Computed values

With DFT (r2SCAN), we obtain for Sr2AgPdNi4Au4 [C2] a volume of 18.1 Å³/atom.